DFT-r2SCAN gives a neutral Cr-on-Nb antisite in MnCrNb2 [No. 123] (32 atoms/cell) a density of states within about 0.4 eV of the Fermi level of 0.675 states/eV per atom.
DFT-HSE06 predicts that BaAgSn [P4/nmm] (remark: doubtful: it includes the strain energy of another functional's geometry) has a formation energy of -0.49 eV/atom.